Computed values

When a nearest-neighbor La$_{\mathrm{Hf}}$–Vac$_{\mathrm{O}}$ pair in ordered Hf$_{0.5}$Zr$_{0.5}$O$_2$ (space group Pc, no. 7) (polar orthorhombic phase, Hf and Zr in alternate (001) planes, charge +2, spin 1/2, on the O site with 2 Hf and 1 Zr at a mean 2.11 Å, about C1 symmetry, nucleus: Zr with 7 O at 2.05 to 2.23 Å, 3.16 Å from the atom with the most spin) is calculated with HSE06 (remark: the defect's images may have set the spin's place; the isotropic part is numerically unsure by about 3 MHz; the isotropic part lacks core polarization), the ⁹¹Zr Fermi contact term A$_{iso}$ is 3.58 MHz.
We ran DD-PBE0 on HSE06 geometries on a nearest-neighbor N$_{\mathrm{O}}$–Nb$_{\mathrm{Zr}}$ pair in monoclinic ZrO$_2$ (space group P2$_1$/c, no. 14) (charge +1, spin 1/2, on the O site with 3 Zr at a mean 2.09 Å, about C1 symmetry, nucleus: Zr with 6 O at 2.03 to 2.27 Å and 1 N at 2.25 Å, 2.25 Å from the atom with the most spin) (remark: hardly checked against measurements for such a metal; this charge is never the stable one; the isotropic part is numerically unsure by about 3 MHz; the isotropic part lacks core polarization) and found that its ⁹¹Zr Fermi contact term A$_{iso}$ is 8.23 MHz.
When a nearest-neighbor Zr$_{\mathrm{Hf}}$–Vac$_{\mathrm{O}}$ pair in HfO$_2$ (space group Pca2$_1$, no. 29) (charge -1, spin 1/2, on the O site with 4 Hf at a mean 2.18 Å, about C1 symmetry, nucleus: Zr with 6 O at 2.10 to 2.42 Å, part of the defect and with the most spin) is calculated with r2SCAN on HSE06 geometries (remark: hardly checked against measurements for such a metal; much of the isotropic part may be the PAW potential's error; the isotropic part is numerically unsure by about 3 MHz; the electron may be partly the host's own; the orbital term is left out, and may be large; the isotropic part lacks core polarization; in a test radical the isotropic part was over 25% off the all-electron value), the ⁹¹Zr Fermi contact term A$_{iso}$ is 33.4 MHz.
We ran DD-PBE0 on HSE06 geometries on a nearest-neighbor Vac$_{\mathrm{O}}$–Vac$_{\mathrm{Si}}$ pair in zircon (ZrSiO$_4$) (charge -3, spin 1/2, about Cs symmetry, nucleus: Zr with 7 O at 2.00 to 2.36 Å, 3.71 Å from the atom with the most spin) (remark: hardly checked against measurements for such a metal; much of the isotropic part may be the PAW potential's error; the isotropic part is numerically unsure by about 3 MHz; the orbital term is left out, and may be large; the isotropic part lacks core polarization) and found that its ⁹¹Zr Fermi contact term A$_{iso}$ is -19.2 MHz.
We ran r2SCAN on HSE06 geometries on a nearest-neighbor N$_{\mathrm{O}}$–Zr$_{\mathrm{Si}}$ pair in alpha-quartz SiO$_2$ (space group P3$_2$21, no. 154) (charge +2, spin 1/2, about C1 symmetry, nucleus: Zr with 6 O at 1.87 to 2.89 Å and 1 N at 2.17 Å, part of the defect, 2.17 Å from the atom with the most spin) (remark: the isotropic part is numerically unsure by about 3 MHz; the isotropic part lacks core polarization; in a test radical the isotropic part was over 25% off the all-electron value) and found that its ⁹¹Zr Fermi contact term A$_{iso}$ is 16.2 MHz.
We ran PBEsol on HSE06 geometries on a nearest-neighbor F$_{\mathrm{O}}$–Zr$_{\mathrm{La}}$ pair in hexagonal La$_2$O$_3$ (space group P$\bar{3}$m1, no. 164) (charge +1, spin 1/2, on the O site with 6 La at a mean 2.73 Å, about C1 symmetry, nucleus: Zr with 5 O at 2.06 to 2.16 Å, part of the defect and with the most spin) (remark: hardly checked against measurements for such a metal; much of the isotropic part may be the PAW potential's error; the isotropic part is numerically unsure by about 3 MHz; the orbital term is left out, and may be large; the isotropic part lacks core polarization) and found that its ⁹¹Zr Fermi contact term A$_{iso}$ is -46.3 MHz.
When a nearest-neighbor Zr$_{\mathrm{Al}}$–Vac$_{\mathrm{N}}$ pair in AlN (charge -1, spin 1/2, about Cs symmetry, nucleus: Zr with 4 N at 2.12 to 2.86 Å, part of the defect and with the most spin) is calculated with r2SCAN on HSE06 geometries (remark: hardly checked against measurements for such a metal; much of the isotropic part may be the PAW potential's error; the isotropic part is numerically unsure by about 3 MHz; the orbital term is left out, and may be large; the isotropic part lacks core polarization; in a test radical the isotropic part was over 25% off the all-electron value), the ⁹¹Zr Fermi contact term A$_{iso}$ is -43.2 MHz.